Computed values

D022 InPd3, (110) plane strained biaxially by +2%, remaining dimensions unchanged | HSE06 | lowest optical phonon frequency at Γ (imaginary shown as negative): 118.5 cm⁻¹
PtZn2 [P-3m1], on the lattice of PtAu2 | r2SCAN | lowest optical phonon frequency at Γ (imaginary shown as negative): 59.57 cm⁻¹
In6Ir [P4/mmm, No. 123] | MACE-MPA-0 (machine-learned potential) | lowest optical phonon frequency at Γ (imaginary shown as negative): 23.74 cm⁻¹
Ba2OSc2Si2 [I4/mmm, No. 139] | r2SCAN | lowest optical phonon frequency at Γ (imaginary shown as negative): 76.37 cm⁻¹
Au2MgSe3SnTe [Cm, No. 8] | PET-OMat-S (machine-learned potential) | lowest optical phonon frequency at Γ (imaginary shown as negative): -28.94 cm⁻¹
As2Ge2Te5 [P-3m1, No. 164], [11-20] axis strained uniaxially by -2.25% | vdW-DF2 | lowest optical phonon frequency at Γ (imaginary shown as negative): -50.81 cm⁻¹
AlBiCdTe [R3m, No. 160] | PBEsol | lowest optical phonon frequency at Γ (imaginary shown as negative): 29.88 cm⁻¹ | average lattice thermal conductivity at 300 K: 6.113 W/m·K | lattice thermal conductivity perpendicular to the c axis at 300 K: 6.151 W/m·K | lattice thermal conductivity parallel to c (300 K): 6.038 W/m·K | average κ_L at 300 K (isotopically pure): 6.192 W/m·K
InTaO4 (indium tantalate) [Cmmm, No. 65] | PET-OMAD-S (machine-learned potential) | lowest optical phonon frequency at Γ (imaginary shown as negative): -28.12 cm⁻¹
HfMoS8Sn2 [C2/m, No. 12] | HSE06 | lowest optical phonon frequency at Γ (imaginary shown as negative): -127.8 cm⁻¹
AgBaScSe3 [Cmcm, No. 63] | PBEsol | lowest optical phonon frequency at Γ (imaginary shown as negative): 44.69 cm⁻¹
La2Zr2O5Te2 [I4/mmm], at 6 GPa | HSE06 | lowest optical phonon frequency at Γ (imaginary shown as negative): 49.88 cm⁻¹
NiAg8 [I4/mmm] | EAM (force field) | lowest optical phonon frequency at Γ (imaginary shown as negative): 85.40 cm⁻¹
H2HfSe [R3m, No. 160], (0001) plane strained biaxially by -2.25%, remaining dimensions unchanged | HSE06 | lowest optical phonon frequency at Γ (imaginary shown as negative): 181.6 cm⁻¹
BaNiCuSi [P-6m2] | PBEsol | lowest optical phonon frequency at Γ (imaginary shown as negative): 36.24 cm⁻¹ | e-ph resistivity at 300 K (I ∥ ab): 15.27 uOhm cm | c-axis ρ_e-ph at 300 K: 154.3 uOhm cm | electron-phonon coupling constant λ: 0.366 | electron mean free path at 300 K: 6.476 nm
Cs2IrKO6 [Fm-3m, No. 225] | PBEsol | lowest optical phonon frequency at Γ (imaginary shown as negative): 61.90 cm⁻¹
ordered ZnAl0.75Ga0.25AsO [P1, No. 1] | MACE-MPA-0 (machine-learned potential) | lowest optical phonon frequency at Γ (imaginary shown as negative): 67.76 cm⁻¹
ordered PbSe0.5Te0.5 [P4/nmm, No. 129], (001) biaxial strain, ε = +0.8% | PET-OMat-S (machine-learned potential) | lowest optical phonon frequency at Γ (imaginary shown as negative): -46.91 cm⁻¹
ordered Sc0.25Ga0.25Al0.5N [R3m, No. 160] | SOGGA | lowest optical phonon frequency at Γ (imaginary shown as negative): 76.12 cm⁻¹ | mean clamped-ion dielectric constant: 5.748 | mean long-wavelength refractive index: 2.397 | birefringence n_∥ − n_⊥ relative to the optic axis: -0.033
GeTi5 [Cmmm, No. 65] | r2SCAN | lowest optical phonon frequency at Γ (imaginary shown as negative): 152.1 cm⁻¹
CSbTa6 [R-3, No. 148] | HSE06 | lowest optical phonon frequency at Γ (imaginary shown as negative): 68.84 cm⁻¹
MgPdO3 [P6322] | r2SCAN | lowest optical phonon frequency at Γ (imaginary shown as negative): 170.9 cm⁻¹ | mean clamped-ion dielectric constant: 5.911 | mean long-wavelength refractive index: 2.431
Br2ClHRb4 [P2/m, No. 10], [001] axis strained uniaxially by -1% | PBEsol | lowest optical phonon frequency at Γ (imaginary shown as negative): 34.74 cm⁻¹
C2Ga2Ti3V [P3m1, No. 156] | MACE-MPA-0 (machine-learned potential) | lowest optical phonon frequency at Γ (imaginary shown as negative): 90.85 cm⁻¹
CrMoPd8 [P4/m, No. 83], constrained to the CrMoNi8 lattice | PET-OMat-S (machine-learned potential) | lowest optical phonon frequency at Γ (imaginary shown as negative): 189.9 cm⁻¹